First-principles data

r2SCAN ΔSCF on r2SCAN+rVV10 geometries gives an O atom (in C4H14N2OZr; bonded to H and Zr; accepting an H bond from O, donating an H bond to O) of the adsorbed product of the step O-Zr(NMe2)3* + H2O → O-Zr(NMe2)2(OH)* + HNMe2 (earlier: Zr(NMe2)4 binds at O-H and loses NMe2 as HNMe2) on amorphous Ta2O5 surface with OH at an areal density of 4.7 nm⁻² (coverage = 0.79/nm2) (remark: not checked against measurements; one small patch, and a learned potential made the glass; the surface is metastable, as it has a lower form; one NMe2 had taken a further hydrogen beforehand, which the equation doesn't show; the product may have lower forms) a ΔEB(O 1s) relative to O bound to 2 H in H2O(g) of -3.88 eV, an initial-state contribution to the oxygen 1s chemical shift from oxygen with 2 bonded hydrogen neighbours in H2O vapour of -0.33 eV and a final-state relaxation contribution to the O 1s chemical shift from oxygen bonded to 2 hydrogen atoms in the free H2O molecule of -3.55 eV.
r2SCAN on r2SCAN+rVV10 geometries gives an O atom (in H2IO3Si; bonded to 2 O) of the adsorbed product of the step O-SiH2I* + O3 → O-SiHI(OOOH)* (earlier: SiH2I2 binds at O-H and loses I as HI) on OH-terminated α-cristobalite SiO2(101) bearing 4.9 single Si–OH groups per square nanometer (coverage = 0.61/nm2) (remark: the product may have lower forms; less sure, as electrons probably drifted into a level that the hole pulls down) a q_Bader(O) with the core hole (hole charge included) of 0.06 e and a gain in QTAIM electron population of the adsorbate due to the core hole (exaggerates the charge transfer) of 0.12.
harmonic transition-state theory on r2SCAN+rVV10//rev-vdW-DF2 predicts that the reaction Ir(C2H4)2(Cp)* + H* → Ir(C2H4)2* + CpH* on Ir(100) (remark: the same calculation in rev-vdW-DF2 missed its lab check on barriers; a bond is so stretched that an adsorbate may be little more than its pieces; only an estimate, as no saddle converged) has a log10 of the reverse rate constant in s⁻¹ at 300 °C, per site at unit coverages of -20.9.
HISS predicts that a C atom occupying an O lattice site complexed with a missing O atom in alpha-alumina in R-3c (M_tot = 0 μ_B at q = 0, M_tot = 1 μ_B at q = -1) (remark: a lower electronic state was found; such values missed their lab check) has a photoluminescence linewidth at 0 K for recombination of a conduction-band electron with the defect in charge state 0 of 0.73 eV and a photoluminescence linewidth at 0 K for recombination of a valence-band hole with the defect in charge state -1 of 0.70 eV.